DFT results

Compound, Symmetry, Case, Functional, Remark, Result
Rb2Ni3S4, No. 69, -, r²SCAN, -, largest ωLO among the polar modes 364 cm-1
Tl3NbSe4, No. 217, -, r2SCAN and r2SCAN+rVV10, signs depend on the cell's orientation, electronic contribution to the Pockels coefficient r41 -1.25 pm/V
CaHfSiO5, C2/c, electrons, r2SCAN with spin–orbit coupling, -, Seebeck coefficient at 900 K and a carrier concentration of 1e+18 cm⁻³ -667 μV K⁻¹; Seebeck coefficient at 900 K and a carrier concentration of 1e+19 cm⁻³ -469 μV K⁻¹; Seebeck coefficient at 900 K and a carrier concentration of 1e+20 cm⁻³ -278 μV K⁻¹; Seebeck coefficient at 900 K and a carrier concentration of 1e+21 cm⁻³ -121 μV K⁻¹
MnCrF4, No. 14, -, r2SCAN+U and HSE06, -, largest ωLO among the polar modes 589 cm-1
Zr2NiP2, No. 194, n-type carriers, r2SCAN with spin–orbit coupling, "The undoped crystal's own electrons and holes change the coefficient by 10 μV/K or more up to 10²¹ per cm³ at 300 K, up to 10²¹ at 600 K and up to 10²¹ at 900 K, and the second set's often at heavier doping and lower temperature too. Those values hang on the overlap, and on giving electrons and holes the same relaxation time. r2SCAN can close a real gap. HSE06 gives these bands no gap", Seebeck coefficient at 600 K and a carrier concentration of 1e+18 cm⁻³ -23 μV K⁻¹; Seebeck coefficient at 600 K and a carrier concentration of 1e+19 cm⁻³ -23 μV K⁻¹; Seebeck coefficient at 600 K and a carrier concentration of 1e+20 cm⁻³ -24 μV K⁻¹; Seebeck coefficient at 600 K and a carrier concentration of 1e+21 cm⁻³ -34 μV K⁻¹
TbNi(SO4)(OH)3, Pnma, -, r2SCAN+U and HSE06, -, static relative permittivity 8.0
BaCaMgBi2, Cmc21, -, r2SCAN+rVV10 and r2SCAN, -, effective LO phonon energy ħω_LO 17 meV
V3MoO6, R3, -, PBEsol+U, -, high-frequency relative permittivity 7.86; ionic dielectric constant ε_ion 9.08; refr. index 2.80; optical birefringence 0.030; R (below Eg) 0.225; electronic polarizability 17.4 Å³ per formula unit
CuBSe2, Pna21, at 600 K, r²SCAN, -, force from third-order IFCs as % of that from second-order IFCs at classical thermal displacements 23; 4ph percentage of the scattering rate of heat-carrying modes 11; off-diagonal contribution to lattice thermal conductivity in percent 8
ZnTe, No. 181, -, r2SCAN+rVV10, -, phonon free energy Fph(50 K) 21 meV atom⁻¹; phonon free energy Fph(100 K) 15 meV atom⁻¹; phonon free energy Fph(200 K) -12 meV atom⁻¹; phonon free energy Fph(298 K) -50 meV atom⁻¹; phonon free energy Fph(600 K) -212 meV atom⁻¹; phonon free energy Fph(1000 K) -486 meV atom⁻¹
Au2S, No. 224, -, r²SCAN, -, dimensionless Fröhlich coupling strength for electrons 0.045; polaronic binding energy of a conduction electron 0.56 meV; m*_pol (electron) 0.25 m_e; hole polaron coupling constant (Froehlich alpha) 0.100; h⁺ polaron binding energy 1.3 meV; polaron effective mass mp* (holes) 1.7 m_e
CrTiMoO6, P42nm, -, r2SCAN+U, -, average frequency weighted by the Cr partial VDOS 313 cm-1; average frequency weighted by the Ti partial VDOS 271 cm-1; average frequency weighted by the Mo partial VDOS 239 cm-1; average frequency weighted by the O partial VDOS 455 cm-1